Calculated properties

## Li6InSn (P-6m2), constrained to the Mg6InSn lattice
v2-sregTM results
electronic density of states near the Fermi level (within about 0.2 eV): 0.463 states/eV per atom

## Sr2FeO2F2 (I4/mmm)
DFT (r2SCAN) results
electronic density of states near the Fermi level (within about 0.2 eV): 0.093 states/eV per atom
spin polarisation near the Fermi level: -42.98 %
largest atomic spin magnetic moment: 3.358 μ_B

## CrAu3 (Pm-3m)
rVV10+SOC results
electronic density of states near the Fermi level (within about 0.2 eV): 0.491 states/eV per atom
largest atomic spin magnetic moment: 3.795 μ_B
largest magnitude of the atomic orbital moment μL: 0.035 μ_B

## ScVN2 (R-3m)
hybrid DFT (HSE06) results
electronic density of states near the Fermi level (within about 0.2 eV): 0.322 states/eV per atom
mean carrier speed at the Fermi energy: 4.532 10⁵ m/s

## LaRhAl4Si2 (P4/mmm)
DFT (r2SCAN) results
remark: doubtful: the k-mesh, or the interpolation on it, may be too coarse
electronic density of states near the Fermi level (within about 0.2 eV): 0.273 states/eV per atom

## ScIr2AgB2 (Cmmm)
r2SCAN+D3(BJ)-ATM results
electronic density of states near the Fermi level (within about 0.2 eV): 0.423 states/eV per atom

## CrMnCoSi (F-43m)
WC results
remark: doubtful
electronic density of states near the Fermi level (within about 0.2 eV): 0.314 states/eV per atom
mean carrier speed at the Fermi energy: 1.442 10⁵ m/s
spin polarisation near the Fermi level: 58.07 %
largest atomic spin magnetic moment: 2.384 μ_B

## TiGe (Immm)
v2-sregTM results
electronic density of states near the Fermi level (within about 0.2 eV): 0.640 states/eV per atom

## L12-ordered Cu3Ag
DFT (LDA) results
electronic density of states near the Fermi level (within about 0.2 eV): 0.295 states/eV per atom
Drude plasma energy ħω_p averaged over directions: 8.324 eV
(ρλ)_avg over directions: 7.778 10⁻¹⁶ Ω m²
Hill shear modulus: 56.08 GPa
Hill-averaged Young's modulus: 152.0 GPa
elastic constant C11: 211.0 GPa

## A15 V3Ir
mTASK results
electronic density of states near the Fermi level (within about 0.2 eV): 0.398 states/eV per atom

## TaMoRu3Ag3 (P-6m2), constrained to the TaMoRu3Pt3 lattice
rev-vdW-DF2 results
electronic density of states near the Fermi level (within about 0.2 eV): 0.811 states/eV per atom

## BaMgRh2N2 (P4/mmm)
SG4 results
electronic density of states near the Fermi level (within about 0.2 eV): 0.401 states/eV per atom

## Ba2MgIn3 (Cm), at 2 GPa
HSE12s+SOC results
electronic density of states near the Fermi level (within about 0.2 eV): 0.444 states/eV per atom

## NiAs-type AlAs (P63/mmc), -2.4% biaxial strain in the (0001) plane
optB88-vdW results
electronic density of states near the Fermi level (within about 0.2 eV): 0.254 states/eV per atom
mean carrier speed at the Fermi energy: 5.662 10⁵ m/s
average in-plane stress (tensile positive): -3.806 GPa

## ordered Mg0.5Zn1.5Ni (P6/mmm), constrained to the MgPd2Zn3 lattice
mBEEF results
electronic density of states near the Fermi level (within about 0.2 eV): 0.431 states/eV per atom
largest atomic spin magnetic moment: 0.000 μ_B

## Ti3MnFe2 (P4/mmm), at 8 GPa
hybrid DFT (HSE06) results
electronic density of states near the Fermi level (within about 0.2 eV): 0.229 states/eV per atom
spin polarisation near the Fermi level: -41.58 %
largest atomic spin magnetic moment: 1.272 μ_B

## Ge6SiC (R3m), -0.5% uniaxial strain along [0001]
DFT (r2SCAN) results
electronic density of states near the Fermi level (within about 0.2 eV): 0.059 states/eV per atom
strain energy: 0.311 meV per atom
axial stress under uniaxial loading (tensile positive): -0.983 GPa

## NiAs-type SnCu (P63/mmc), +2% biaxial strain in the (0001) plane
hybrid DFT (HSE06) results
electronic density of states near the Fermi level (within about 0.2 eV): 0.270 states/eV per atom
mean carrier speed at the Fermi energy: 13.36 10⁵ m/s
average in-plane stress (tensile positive): 3.386 GPa

## CSi3 (P-3m1)
DFT (r2SCAN) results
electronic density of states near the Fermi level (within about 0.2 eV): 0.154 states/eV per atom

## B2 RhIn
OFR2 results
electronic density of states near the Fermi level (within about 0.2 eV): 0.616 states/eV per atom
mean carrier speed at the Fermi energy: 3.987 10⁵ m/s

## LaCo2Ge2 (I4/mmm)
LDA (VWN) results
electronic density of states near the Fermi level (within about 0.2 eV): 0.906 states/eV per atom

## ordered Sn0.375Si0.625 (R3m), at 4 GPa
DFT-PBEsol results
electronic density of states near the Fermi level (within about 0.2 eV): 0.055 states/eV per atom

## Ti6C (P-31m), on the lattice of Ti6N
DFT-PBEsol results
electronic density of states near the Fermi level (within about 0.2 eV): 0.928 states/eV per atom

## La2PdSi (Amm2)
N12 results
electronic density of states near the Fermi level (within about 0.2 eV): 0.888 states/eV per atom
mean carrier speed at the Fermi energy: 2.032 10⁵ m/s

## Fe2Pt3Co (C2/m)
DFT (LDA) results
electronic density of states near the Fermi level (within about 0.2 eV): 0.984 states/eV per atom
spin polarisation near the Fermi level: -54.96 %
largest atomic spin magnetic moment: 2.941 μ_B

## Mg3Y3CuSi2 (P-62m)
rSCAN results
electronic density of states near the Fermi level (within about 0.2 eV): 0.256 states/eV per atom

## La2Co2I (P-6m2)
SCAN results
electronic density of states near the Fermi level (within about 0.2 eV): 0.714 states/eV per atom

## Rh3Sn (P63/mmc), constrained to the Ni3Sn lattice
SCAN+rVV10 results
remark: doubtful
electronic density of states near the Fermi level (within about 0.2 eV): 0.637 states/eV per atom

## Ag3Zn2Al (Cmmm)
DFT (r2SCAN) results
electronic density of states near the Fermi level (within about 0.2 eV): 0.195 states/eV per atom

## KSe8 (I4/mmm)
DFT-PBEsol results
electronic density of states near the Fermi level (within about 0.2 eV): 0.482 states/eV per atom

## Sn2TaSe4Te2 (C2/m)
HISS results
electronic density of states near the Fermi level (within about 0.2 eV): 0.299 states/eV per atom

## YPt3P (P4mm)
mBEEF results
electronic density of states near the Fermi level (within about 0.2 eV): 0.411 states/eV per atom